Calculated properties

When In2SnS (I-42d) is calculated with r²SCAN, the enthalpy of formation is -0.30 eV atom⁻¹.
We ran BLYP on Ge3Sn4C3 (R3m) (remark: doubtful: it includes the strain energy of another functional's geometry) and found that its enthalpy of formation is 0.71 eV atom⁻¹.
We ran PBEsol on RhPtAgAl (F-43m) and found that its near-Fermi-level density of states (DOS, window half-width ≈ 0.2 eV) is 0.646 states/eV per atom and its average band velocity magnitude at EF is 4.096 10⁵ m/s.
We ran HSE06 on BaAl2In2O7 (P6_3/m) (at 4.5 GPa) and found that its theoretical smallest direct gap is 4.969 eV, its Hill-averaged shear modulus GH is 65.65 GPa, its E_VRH is 173.1 GPa, its C11 is 243.7 GPa, its C12 is 125.0 GPa and its C13 is 102.6 GPa.